Calculated properties

r²SCAN+D3(BJ) run on thortveitite-type indium germanate, ruthenium dopant on an indium site (Ru(In)), 1 out of 6 finished: ΔE_sub = 3.48 eV
HSE06 run on monoclinic Bi2La4AsN2 (space group C2/m, no. 12), indium dopant on a bismuth site (In(Bi)), 1 out of 6 (remark: doubtful: it includes the strain energy of another functional's geometry) finished: ΔE_sub = 0.59 eV